Simulation summary

optB88-vdW//rev-vdW-DF2 run on reaction CCCC* → 2 C2* on Ni-terminated δ-Ni2Si(100) (axes b < a < c) (remark: the same calculation in rev-vdW-DF2 missed its lab check) finished: Ea from the adsorbed reactant = 1.11 eV
RPBE//r²SCAN+rVV10 run on RuAl(110) at a terrace F density of 4.0 per nm², etch step *AlF2 + *F → AlF3(g) (the Al is an adatom, and takes F from the terrace), 1.00 nm² cell (remark: not checked against measurements; its electronic state is in doubt; r2SCAN+rVV10's magnetism here may be an artefact) finished: overall reaction energy to the desorbed products = 0.36 eV, E_rxn to the adsorbed product state = -0.36 eV, product desorption energy = 0.72 eV, ΔE_rxn with the product adsorbed in its lowest-energy form found = -0.50 eV, desorption energy of the gaseous product from its lowest adsorbed form found = 0.86 eV
transition-state theory on r²SCAN-D4//PBE0-D3(BJ) run on gas-phase reaction Ti(C5Me5)(OtBu)3 → Ti(C5Me5)(OH)(OtBu)2 + Me2C=CH2 (remark: not checked against measurements) finished: log10 of the HPL rate constant k∞ in s⁻¹ at 200 °C = -9.4, log10 of the HPL rate constant k∞ in s⁻¹ at 300 °C = -5.4, log10 of the HPL rate constant k∞ in s⁻¹ at 400 °C = -2.5
r2SCAN run on monoclinic hafnium oxide [P2_1/c, monoclinic], point defect N_i, charge -1, on the O site with 3 Hf at 2.04 to 2.14 Å (remark: such values missed their lab check) finished: O 1s binding energy shift relative to defect-free bulk in the initial-state approximation (single atom 3.1 Å from the defect centre) = -0.20 eV, O 1s binding energy shift relative to defect-free bulk in the initial-state approximation (single atom 3.2 Å from the defect centre) = -0.12 eV, O 1s binding energy shift relative to defect-free bulk in the initial-state approximation (single atom 3.3 Å from the defect centre) = -0.20 eV, O 1s binding energy shift relative to defect-free bulk in the initial-state approximation (single atom 3.5 Å from the defect centre) = -0.38 eV, O 1s binding energy shift relative to defect-free bulk in the initial-state approximation (single atom 3.6 Å from the defect centre) = -0.30 eV, O 1s binding energy shift relative to defect-free bulk in the initial-state approximation (single atom 4.3 Å from the defect centre) = -0.32 eV
r²SCAN+rVV10+SOC run on Mo-site Co paired with a neighbouring S vacancy in free-standing ML 2H-MoS2 (remark: such values missed their lab check) finished: (−/2−) CTL above the VBM = 2.11 eV, (−/2−) CTL below the CBM = -0.38 eV, CTL (-1/-2) w.r.t. vacuum = -4.01 eV
scalar-relativistic LDA run on an isolated pair of neutral Ca and Kr atoms, lowest electronic state found, relative to the separate atoms (remark: not checked against measurements) finished: interaction energy at a separation of 3.25 Å = 0.035 eV, interaction energy at a separation of 3.5 Å = -0.012 eV, interaction energy at a separation of 3.75 Å = -0.037 eV, interaction energy at a separation of 4 Å = -0.047 eV
HSE06 on r²SCAN+rVV10 geometries run on 180° domain wall on (100) in tetragonal BaTiO3 containing an O vacancy, with a and b clamped to SrTiO3, charge +2, defect at (0.5, 0, 0.5) of the non-polar parent's cell, one defect per 65 Å² of wall (remark: not checked against measurements; uncorrected for its images' field, which can attract the wall) finished: E_bind (defect–wall, positive when attractive) = 0.002 eV, defect energy offset between the two domains, magnitude = 0.001 eV
HSE06 run on wurtzite GaN [P63mc], interstitial N, charge +2, spin 1/2, about C1 symmetry, nucleus: N with 1 N at 1.18 Å and 2 Ga at 2.12 to 2.17 Å, part of the defect and with the most spin finished: ¹⁴N Fermi contact hyperfine constant = 18.4 MHz, nitrogen-14 anisotropic hyperfine parameter (A∥ − a)/2 = 31.7 MHz, ¹⁴N quadrupole coupling constant e²qQ/h = 4.66 MHz, electric field gradient asymmetry parameter = 0.09, spin density integrated over the atom's Voronoi cell = 0.565 electrons, PAW-sphere s spin population of the atom = 0.013 electrons
r2SCAN run on m-zirconia, point defect Ir_Zr, in its lowest form at each charge (remark: not checked against measurements) finished: (0/−) CTL above the VBM = 2.01 eV, pressure coefficient of ε(0/-1) − EV = 17 meV/GPa, d[EC − ε(0/-1)]/dP = -16 meV/GPa
DD-PBE0 + transition-state theory with r²SCAN prefactors run on O-vacancy defect in an a-In-Ga-O film composition of In:Ga = 1:2 (atomic), mean over sites (remark: a learned potential made the glass; not checked against measurements) finished: log10 vacancy hopping rate [s⁻¹], lowest-Ea jump, charge +2, 100 °C = 3.1, log10 vacancy hopping rate [s⁻¹], lowest-Ea jump, charge +2, 250 °C = 5.8, log10 vacancy hopping rate [s⁻¹], lowest-Ea jump, charge +2, 400 °C = 7.4
harmonic transition-state theory on rev-vdW-DF2 run on BN_ads → B_ads + N_ads on CoSi(100), Co/Si-terminated (remark: this method missed its lab check on barriers; the saddle has no imaginary mode on a rigid slab) finished: decadic logarithm of the forward rate coefficient in s⁻¹ at 200 °C = -5.7, decadic logarithm of the forward rate coefficient in s⁻¹ at 300 °C = -2.5, decadic logarithm of the forward rate coefficient in s⁻¹ at 400 °C = -0.2, log10 of the reverse rate coefficient in s⁻¹ per surface site at 300 °C, for unit coverages of the reacting species = 9.7
transition-state theory on optB88-vdW//r²SCAN+rVV10 run on amorphous Si3N4 with 4.3 NH2 and 4.3 NH per 100 Å² of surface, reaction C2F3O2* + H2O → CF3COOH + OH* at a full inhibitor layer of CF3COOH (bound by CF3COOH + NH2* → C2O2F3* + NH3; 3.4 per nm²), 1.16 nm² cell, gas at 10 Pa (remark: r2SCAN+rVV10 missed its lab check on layers' densities and losses; a higher saddle may lie on the way; its edge-sharing tetrahedra may be unusually reactive; one patch of a glass that a learned potential made; the loss may only thin the layer; the slab has a lower form) finished: log10 of the net rate per site in s⁻¹ at 150 °C, ignoring competing reactions = -1.3, log10 of the net rate per site in s⁻¹ at 250 °C, ignoring competing reactions = -1.0, log10 of the net rate per site in s⁻¹ at 350 °C, ignoring competing reactions = -0.9, log10 of the net rate per site in s⁻¹ at 450 °C, ignoring competing reactions = -0.7
harmonic transition-state theory on RPBE//rev-vdW-DF2 run on decomposition step of surface-bound cyclic CH(CH3)CH2CH2CH2CH2 to cyclic C(CH3)CH2CH2CH2CH2 plus adsorbed H on Ir(211) (remark: the reactant is unbound in this method, so this means little) finished: decadic logarithm of the forward rate coefficient in s⁻¹ at 200 °C = 5.0, decadic logarithm of the forward rate coefficient in s⁻¹ at 300 °C = 6.2, decadic logarithm of the forward rate coefficient in s⁻¹ at 400 °C = 7.1
rev-vdW-DF2 run on clean AlN(10-10), band of the bend of NH bonded to Al and N (one mode per cell) at the reacting site after the step N2H4(g) → N2H3* + H* (at two bonded surface atoms (bare Al and bare N)), 1.2 nm² cell (remark: the product may have lower forms) finished: harmonic vibrational wavenumber ν̃ = 1385 cm⁻¹
PBEsol run on hexagonal ScAuGe [P6_3mc, hexagonal], r2SCAN structure finished: average carrier speed at the Fermi level = 3.87 ×10⁵ m/s
r2SCAN run on Sn-doped Σ9 (221)[1-10] symmetric tilt grain boundary of fcc Au, substituting for Au 4.0 Å from the boundary plane, one solute atom per 0.77 nm² (remark: this method missed its lab check) finished: energy change on moving the solute from a substitutional site in bulk Au to the segregation site = -0.11 eV